Calculated properties

| crystal | symmetry | system | measured | functional | result |
|---|---|---|---|---|---|
| hexagonal TaMo4N3 (tantalum molybdenum nitride) | P-6m2 | - | - | r²SCAN | modulus of elasticity in shear 93 GPa; Young's modulus E 254 GPa |
| rhombohedral Mg3B4O | R-3m | (01-15) surface plane | - | r²SCAN | electron work function 3.5 eV |
| cubic Ni3GaB (nickel gallium boride) | Pm-3m | - | - | r²SCAN | modulus of elasticity in shear 57 GPa; Young's modulus E 156 GPa |
| orthorhombic ZrIBr | Pnnm | temperature: 300 | - | Boltzmann equation in r2SCAN+rVV10 | average lattice thermal conductivity at 300 K from the Boltzmann transport equation with r2SCAN 8.15 W/mK; lowest principal lattice thermal conductivity at 300 K from the phonon Boltzmann equation with r2SCAN force constants 1.00 W/mK; κph anisotropy ratio (max/min, 300 K, r2SCAN-BTE) 13.02; average phonon broadening relative to mode frequency at 300 K from the BTE with the r2SCAN functional 0.73 %; relative coherence contribution to the lattice thermal conductivity at 300 K (BTE, r2SCAN) 0.42 % |
| orthorhombic Pt2CuBS4 | P222_1 | temperature: 300 | - | Boltzmann equation in PET-MAD, on a structure that the potential relaxed and DFT didn't | κC/(κP + κC) at 300 K (phonon BTE, ML potential) 1.02 %; fraction of the scattering of heat-carrying phonons arising from four-phonon (4ph) processes at 300 K in a Boltzmann transport calculation with a machine learning interatomic potential (MLIP) 8.1 %; thermal-conductivity-weighted median phonon mean free path at 300 K from the BTE with a machine-learning interatomic potential 167.3 nm; MLIP lattice thermal conductivity in the a direction at 300 K from the phonon BTE 17.66 W/mK; κL along b at 300 K (BTE, MLIP) 9.95 W/mK; c-axis lattice thermal conductivity at 300 K from the Boltzmann transport equation with a machine-learned potential 18.16 W/mK |
| RhGa6 | Ccce | (101) surface | - | r²SCAN | surface formation energy 0.7 J m-2 |
| cubic ordered Sr0.25Ca0.75O | Pm-3m | (110) surface plane | - | r²SCAN | surface formation energy 1.1 J m-2 |
| SrMg2N2 | P63/mmc | (21-30) surface | - | r²SCAN | surface formation energy 1.2 J m-2 |
| rhombohedral calcium gallate | R-3m | - | - | HSE06 | formation energy from the elements -2.2 eV/atom |
| rhombohedral barium arsenate | R-3m | temperature: 900, bands: hse06, carriers: electrons, doping: 19 | - | strained cells' stresses (r2SCAN) | longitudinal elastic modulus (AMSET input) 126 GPa |
| monoclinic BiAsO3 | Cc | (010) surface plane | - | r²SCAN | surface formation energy 0.5 J m-2 |
| tetragonal ZnBeSe2 (zinc beryllium selenide) | P-4m2 | - | - | r²SCAN | mean atomic volume 20 A^3/atom |
| zinc-blende CdTe | F-43m | - | - | a model fitted to full electron-phonon transport (PBEsol, on bands fitted to HSE06's, with spin-orbit coupling) | maximum p-type power factor (direction-averaged, from a model fitted to full matrix elements) 14 μW/(cm K²) |
| rhombohedral SrOs3PtSb12 (strontium osmium platinum antimonide) | R-3 | (02-21) surface plane | - | r²SCAN | surface formation energy 1.0 J m-2 |
| monoclinic AuCs2PO4 | C2/m | - | - | r²SCAN | optical permittivity ε_opt 2.59; lowest optical phonon frequency at Γ -47 cm^-1; ω_max(Γ) with LO–TO splitting 1150 cm^-1 |
| rhombohedral bismuth telluroiodide | R-3m | temperature: 600, bands: hse06, carriers: electrons, doping: 19 | - | strained cells' levels (r2SCAN, without spin-orbit coupling) | electron deformation potential 3.8 eV |
| monoclinic Ti5Sc2Ge2N10 | P2/m | - | - | r2SCAN+rVV10 | minimum plasma energy over polarizations 0.21 eV; principal plasma energy ratio ħω_p,mid/ħω_p,max 0.91; solar-weighted absorptance of a planar surface 51 %; T_vis (daylight, 10 nm thick film) 73 %; Q_LSP (−ε′/ε″) at 633 nm 0.00; R at 633 nm 14 % |
| tetragonal ScTiN2 (scandium titanium nitride) | P4/mmm | - | - | r²SCAN | reflectance difference between polarizations at 633 nm 15 points; mean interband contribution to Im ε between 800 and 2500 nm 1.4; average C_abs/V of a small sphere in water (λ = 700–1350 nm) 23.7 μm² per μm³; average C_abs/V of a small sphere in water (λ = 400–700 nm) 16.6 μm² per μm³ |
| tetragonal MnLa2BaSeS4 | I4/mcm | - | - | r²SCAN | bulk modulus 57 GPa |
| monoclinic tricobalt tetraselenide | C2/m | - | Co0.75Se (alloy, γ): formation enthalpy = -71.4 kJ/mol, or -0.423 eV/atom (873 K result recalculated to 298 K with estimated heat capacity, isopiestic vapour pressure) | LDA | formation energy from the elements -0.4 eV/atom |
| Mn2NiAl2B2 | Cmmm | - | - | r²SCAN | magnetic moment 0.0 μB/atom |
| hexagonal tungsten disulfide | P-62c | - | WS2 (P63/mmc): density = 7.4 g/cm³, cohesive energy = 5.71 eV per atom (heats of formation) | r2SCAN+rVV10 | density ρ 7.27 g/cm^3; decomposition energy (negative if stable) 13 meV per atom; energy of cohesion 5.75 eV/atom |
| trigonal Gd3O3N | P-31m | - | - | r²SCAN | formation energy from the elements -3.0 eV/atom |
| monoclinic Pd5Au2O8 (palladium gold oxide) | C2/m | - | - | r²SCAN | formation energy from the elements -0.4 eV/atom |
| delta-tantalum oxynitride | - | - | TaON (P21/c): band gap = 2.5 eV | HSE06 | calculated energy gap 2.6 eV |
| tetragonal InCdAgSiP2S2 | P-42_1m | - | - | r²SCAN | mean atomic volume 23 A^3/atom |
| rhombohedral intermetallic Pd4Ag3Zn | R-3m | spin-orbit: if heavy | - | phonons alone in r2SCAN, at 300 K | r2SCAN electron-phonon resistivity at 300 K, SOC-corrected where applicable 2.86 μΩ·cm; electron λ_mfp (300 K, r2SCAN, any SOC correction applied) 39.9 nm |
| cubic Sc3HfN4 (scandium hafnium nitride) | Pm-3m | wavelength: 633, thickness: 10 | - | r²SCAN | CIELAB a* -1; CIELAB yellow-blue coordinate b* -31; CIELAB chroma 31; solar-weighted absorptance of a planar surface 47 %; T_vis (daylight, 10 nm thick film) 94 %; width of the photon-energy interval showing hyperbolic behaviour 0.00 eV |
| tetragonal AcHO | P4/nmm | (001) surface plane | - | r²SCAN | surface formation energy 0.5 J m-2 |
| rhombohedral Ba2CaAl2O6 (barium calcium aluminum oxide) | R-3m | temperature: 600 | - | Boltzmann equation in PET-MAD, on a structure that the potential relaxed and DFT didn't | isotropic average of the lattice thermal conductivity κl at 600 K from MLP-based BTE calculations 1.31 W/mK; largest principal value of the lattice thermal conductivity tensor at 600 K (machine learning interatomic potential, phonon BTE) 1.40 W/mK; LTC in the most thermally resistive direction at 600 K from the phonon Boltzmann equation with MLIP force constants 1.13 W/mK; κph anisotropy ratio (max/min, 600 K, MLFF + BTE) 1.24; κL,avg (600 K, isotopically pure, BTE, MLIP) 1.31 W/mK; average phonon broadening relative to mode frequency at 600 K from the BTE with a machine-learning force field 7.10 % |
| triclinic CuWMoO7 (copper tungsten molybdenum oxide) | P-1 | - | - | HSE06, on the structure from r2SCAN | optical permittivity ε_opt 4.77 |
| Cu2ZnSnTe2Se2 | C2 | - | - | HSE06 | calculated minimum direct band gap 0.60 eV |